Computed values

cubic Mo [#229], randomly distributed substitutional S on Mo sites, concentration of 6.0 per 100 host sites by r²SCAN on PBEsol geometries → estimated relative weight of Mo states in the Fermi-level PDOS 98 %, estimated relative weight of S states in the Fermi-level PDOS 2 %
cubic Al3Sc intermetallic [#221], randomly distributed substitutional Ta on Sc sites, Sc-site fraction 48%, overall site fraction 12.0/100 by r²SCAN on PBEsol geometries → estimated relative weight of Sc states in the Fermi-level PDOS 26 %, estimated relative weight of Al states in the Fermi-level PDOS 20 %, estimated relative weight of Ta states in the Fermi-level PDOS 54 %
cubic zirconium nitride ZrN [#225], randomly distributed substitutional Ti on Zr sites, Zr-site fraction 6%, overall site fraction 2.9/100 by r²SCAN on PBEsol geometries → estimated relative weight of Zr states in the Fermi-level PDOS 72 %, estimated relative weight of N states in the Fermi-level PDOS 16 %, estimated relative weight of Ti states in the Fermi-level PDOS 11 %